Computed values

| Compound | Case | Method | Remark | Core-level Hf 4f7/2 binding-energy shift (relative to the substrate's own line) [eV] |
|---|---|---|---|---|
| monoclinic HfO2(001) hydroxylated to 7.6 bridged OH groups/nm² | surface Hf atom (bonded to 6 O, and to F of the adsorbate; 1.1 Å below the adsorbate-free surface's top heavy atom) beside intact adsorbed XeF2, coverage = 0.95/nm2 | PBEsol ΔSCF on r2SCAN+rVV10 geometries | its lab check passed, but had no case like this; at best metastable, as a reacted form is lower; less sure for a transition metal in a compound | 0.05 |